Simulation summary

[B3LYP-D4/C-PCM with no outer waters] [Ge(C4H4O5)(OH)3]⁻ in aqueous solution, trigonal bipyramidal, singlet, ligand bound by 1 alcohol O and 1 carboxyl O, protonated at carboxyl O; ligand, in any protonation state: L-malate: Ge–O (ligand alcohol) bond distance = 1.840 angstrom, Ge–O coordination distance for the bound carboxyl group = 1.998 angstrom, length of the shortest Ge–OH bond = 1.800 angstrom, longest Ge–OH bond length = 1.842 angstrom